DFT results

HSE06 predicts that MgMn2Br6 (C2/m) has a theoretical least direct gap of 4.33 eV.
HSE06 gives C4H3O2N2I (P21) a theoretical least direct gap of 4.14 eV, a theoretical band gap with spin-orbit coupling of 3.99 eV and a theoretical least direct gap with spin-orbit coupling of 4.04 eV.